Computed values

Within r2SCAN-D4//PBE0-D3(BJ), the gas-phase reaction GaMe(OH)2 → GaMe(OH) + OH (remark: not checked against measurements) is found to have a bond dissociation enthalpy at 298 K of 422.3 kJ/mol.
Within PBE0-D3(BJ), the gas-phase reaction GaH2(CF3) → GaH2 + CF3 (remark: not checked against measurements) is found to have a bond dissociation enthalpy at 298 K of 290.9 kJ/mol and a reaction entropy at 298 K and 1 bar of 149 J/(mol K).
the gas-phase reaction HfEtCl3 → HfCl3 + Et was studied in CCSD(T)//PBE0-D3(BJ) (remark: not checked against measurements), where its bond dissociation enthalpy at 298 K equals 302.4 kJ/mol.
the gas-phase reaction InEt3 → InEt2 + Et was studied in ωB97M-V//PBE0-D3(BJ) (remark: not checked against measurements), where its bond dissociation enthalpy at 298 K equals 242.4 kJ/mol, its Gibbs energy of reaction at 298 K and 1 bar equals 186 kJ/mol, its Gibbs energy of reaction at 500 K and 1 bar equals 146 kJ/mol and its Gibbs energy of reaction at 700 K and 1 bar equals 105 kJ/mol.
Within r2SCAN-D4//PBE0-D3(BJ), the gas-phase reaction Ta(NEt)F3 → Ta(NEt)F2 + F is found to have a bond dissociation enthalpy at 298 K of 625.6 kJ/mol.
Within ωB97M(2)//PBE0-D3(BJ), the gas-phase reaction GeCl3(OtBu) → GeCl3 + OtBu (remark: not checked against measurements) is found to have a bond dissociation enthalpy at 298 K of 373.4 kJ/mol.
the gas-phase reaction InMe2(CH2Ph) → InMe2 + CH2Ph was studied in ωB97M(2)//PBE0-D3(BJ) (remark: not checked against measurements), where its bond dissociation enthalpy at 298 K equals 225.0 kJ/mol.
the gas-phase reaction W(C6H6)(CO)3 → W(CO)3 + C6H6 was studied in CCSD(T)//PBE0-D3(BJ) (remark: not checked against measurements), where its bond dissociation enthalpy at 298 K equals 330.5 kJ/mol.
Within r2SCAN-D4//PBE0-D3(BJ), the gas-phase reaction GeCl4(PH3) → GeCl4 + PH3 (remark: not checked against measurements; a ligand is only loosely held) is found to have a bond dissociation enthalpy at 298 K of 2.4 kJ/mol.
the gas-phase reaction Se(tBu)2 → Se(tBu) + tBu was studied in r2SCAN-D4//PBE0-D3(BJ), where its bond dissociation enthalpy at 298 K equals 207.8 kJ/mol.
the gas-phase reaction Pt(CO)2 → Pt(CO) + CO was studied in PBE0-D3(BJ) (remark: not checked against measurements), where its bond dissociation enthalpy at 298 K equals 213.6 kJ/mol and its reaction entropy at 298 K and 1 bar equals 137 J/(mol K).
Within ωB97M-V//PBE0-D3(BJ), the gas-phase reaction SnH3(SiMe3) → SnH3 + SiMe3 is found to have a bond dissociation enthalpy at 298 K of 289.5 kJ/mol, a Gibbs energy of reaction at 298 K and 1 bar of 241 kJ/mol, a Gibbs energy of reaction at 500 K and 1 bar of 207 kJ/mol and a Gibbs energy of reaction at 700 K and 1 bar of 174 kJ/mol.
the gas-phase reaction PI2 → PI + I was studied in r2SCAN-D4//PBE0-D3(BJ), where its bond dissociation enthalpy at 298 K equals 200.6 kJ/mol.
Within ωB97M(2)//PBE0-D3(BJ), the gas-phase reaction SiCl3I → SiCl2I + Cl is found to have a bond dissociation enthalpy at 298 K of 445.0 kJ/mol.
Within ωB97M(2)//PBE0-D3(BJ), the gas-phase reaction Ba(Me-amd)2 → Ba(Me-amd) + Me-amd (Me-amd: N,N'-dimethylacetamidinato) (remark: not checked against measurements) is found to have a bond dissociation enthalpy at 298 K of 372.8 kJ/mol.
Within CCSD(T)//PBE0-D3(BJ), the gas-phase reaction ZnEt2(OH2) → ZnEt2 + H2O (remark: not checked against measurements) is found to have a bond dissociation enthalpy at 298 K of 22.0 kJ/mol.